NiCoTi₂Si₂(010) slab [Pmc2₁], 13.8 Å film by MACE-MPA-0 (machine-learned potential) => E_surf 2.57 J/m2
Al₃Ru₆NbTi₂ [C2/m] by r2SCAN+D3(BJ)-ATM+SOC => density of states within about 0.4 eV of the Fermi energy 0.668 states/eV per atom
MnNi3S4 [P-43m], N substituting for S, 1 in 16 by MACE-MPA-0 (machine-learned potential) => substitution energy 1.36 eV
ZrSn2S6 [P-31m], sheet, 1 layer by HISS+SOC => ionization potential 7.93 eV
In₃Sr₉O₂ [P3̄m1] by AM05 => density of states within about 0.4 eV of the Fermi energy 0.808 states/eV per atom
RuBaTeO₆ [P312] by HISS => net spin moment 0.22 μB per atom
ordered CsPbI₀.₅Br₂.₅ [Cm] by PET-OMAD-S (machine-learned potential) => volume per atom 38.5 Å^3/atom
ScTi3 [Cmcm], (001) surface, 7.0 Å film by r2SCAN => E_surf 1.90 J/m2
Cu3Au-type Pt₃Cr(311) slab, 4.7 Å film by HISS (remark: doubtful) => electron work function 5.54 eV
Cu₄AuLa [F4̄3m], neutral Cu-on-Au antisite, 24-atom cell by HSE06 => density of states within about 0.4 eV of the Fermi energy 0.374 states/eV per atom
Sn₃P₄ [R3̄m], neutral P-on-Sn antisite (3-fold site), 28-atom cell by PBEsol => density of states within about 0.4 eV of the Fermi energy 0.307 states/eV per atom
La₄Ba₂Sb₃O₂(101) slab [I4/mmm], 4.8 Å film by BEEF-vdW (remark: doubtful: it includes the strain energy of another functional's geometry) => E_surf 0.63 J/m2
GeHfO₃ [R3m], Zr on the Hf site, 1 in 9 by PBEsol (remark: doubtful) => substitution energy 0.15 eV
HfAsP [P4/nmm], Sc on the Hf site, 1 in 8 by r2SCAN+SOC => density of states within about 0.4 eV of the Fermi energy 0.312 states/eV per atom
VCsS₂O₈ [P3̄], neutral O vacancy (2-fold site), 36-atom cell, from the pure elements by r2SCAN (remark: doubtful: it includes the strain energy of another functional's geometry) => E_form 3.16 eV
Ni₈Sb(110) slab [I4/mmm], 10.6 Å film by GAM (remark: doubtful: it includes the strain energy of another functional's geometry) => E_surf 2.29 J/m2
CuPtZr₄(100) slab [I422], 6.6 Å film by HSE06 => electron work function 3.28 eV
Pd₃Se₂ [R32], neutral native Se interstitial, 45-atom cell, Pd-rich by PET-OMAD-S (machine-learned potential) => E_form 1.91 eV
ordered Ga₀.₇₅Al₀.₂₅N [Pmm2], O on the N site (next to 1 Al and 3 Ga), 1 in 16 by PBEsol (remark: doubtful) => total magnetic moment per cell 0.176 Bohr magnetons, largest single-site spin moment (m_max) 0.004 Bohr magnetons
SrHfZr2N4 [R3m], neutral Hf vacancy, 32-atom cell, from the pure elements by PBEsol => E_form 5.58 eV
La2AsTe [P4/mmm], (110) surface, 9.4 Å film by r2SCAN (remark: doubtful) => density of states within about 0.2 eV of the Fermi energy 0.326 states/eV per atom
ordered Cd₀.₆Zn₀.₄S₀.₄Se₀.₆ [R3m] by HSE06 => lattice constant a 4.133 Å, c 51.13 Å, volumetric mass density 5.066 g cm⁻³, mean nearest-neighbour distance 2.488 Å, smallest interatomic separation 2.339 Å
Zn₃Cu₂Au₄(010) slab [C2/m], 7.6 Å film by r2SCAN (remark: doubtful) => density of states within about 0.2 eV of the Fermi energy 0.324 states/eV per atom
Cr₄KO₈ [I4/m], neutral Cr vacancy, 26-atom cell by HSEsol => total magnetic moment per cell 12 Bohr magnetons, largest single-site spin moment (m_max) 1.919 Bohr magnetons